Simulation summary

Sc2Ir5B4 [Fmmm], neutral B vacancy, 33-atom cell by HSEsol => density of states N(E) averaged over approximately EF ± 0.4 eV 0.181 states/eV per atom
hexagonal Bi [P6_3/mmc, No. 194], (11-20) surface, film thickness 10.7 Å by r²SCAN => γ_surf 0.2 J/m^2 [measured: Bi (phase not stated): mean surface energy 0.5 J/m² (513 K)]
monoclinic InAlBAs3 [Pm, No. 6] by PBEsol+D3(BJ) => density of states N(E) averaged over approximately EF ± 0.4 eV 0.056 states/eV per atom
monoclinic CoFePdNi [P2/m, No. 10] by HSE => density of states N(E) averaged over approximately EF ± 0.4 eV 0.358 states/eV per atom, electron spin polarization in an energy window around EF -46.00 %, maximum site-projected spin moment 3.401 μ_B
monoclinic Au2Ag3 [C2/m, No. 12] by EAM (force field) => mean atomic volume 17 Å^3/atom
rhombohedral Mn2HfSnO6 [R3, No. 146] by r²SCAN => maximum site-projected spin moment 4.295 μ_B
KTlSe3 [Cmc21], Sn substituting for Tl, 1 in 8 by GGA-PBEsol (remark: doubtful) => substitution energy E_sub 0.2 eV
cubic HfAgCuIn [F-43m, No. 216] by GGA-PBEsol (remark: without LO-TO splitting) => top zone-centre optical mode 154 cm^-1
HfTeHI [R3m], neutral Te-on-I antisite, 28-atom cell by r2SCAN+D3(BJ) => mean radial displacement of the defect's first coordination shell (positive outward) -0.010 angstrom, greatest distance moved by any host atom 0.050 angstrom
Zn2ZrF8 [C2/m], (110) surface, 11.2 Å film by GGA-PBEsol => E_vac − E_CBM 4.2 eV
ZrTiSn, (001) film, ~8 Å thick, indexed on the ordered crystal's axes, outermost Sn replaced by Ga by r²SCAN => work function 3.3 eV
orthorhombic MgCuSb [Cmc2_1, No. 36], Se(Sb) center, 1 in every 8 substituted by r²SCAN => lattice parameter along the a axis 4.327 angstrom, lattice parameter b 7.475 angstrom, cell parameter along the c axis 7.211 angstrom, mean dopant-site bond length (CN = 10) 2.945 angstrom, atomic volume change ΔΩ/Ω0 -0.403 %